DFT results

r2SCAN+D3(BJ) gives monoclinic In₂Ge₂O₇ (shear strain of +1.5% between the [001] and [010] directions) a total energy per atom referenced to zero strain of 0.587 meV atom⁻¹ and a shear stress component of 0.955 GPa.

DFT (PBEsol) gives In₄Ga₃As₄Sb₃ in No. 160 ((0001) biaxial strain, ε∥ = +2%, ε⊥ = 0) a total energy per atom referenced to zero strain of 8.642 meV atom⁻¹ and a mean in-plane normal stress in the tension-positive convention of 2.394 GPa.

PET-OMat-S+D3(BJ) (machine-learned potential) predicts that Mg₂SiS₄ in No. 164 (ε_[112̄0] = +1%, uniaxial) has a total energy per atom referenced to zero strain of 0.351 meV atom⁻¹ and a uniaxial stress σ (positive in tension) of 0.584 GPa.

MACE-MPA-0 (machine-learned potential) predicts that Ta3W2Mo3 in Immm (+2.4% uniaxial strain along [010], other dimensions held) has a total energy per atom referenced to zero strain of 12.70 meV atom⁻¹ and a uniaxial stress σ (positive in tension) of 9.834 GPa.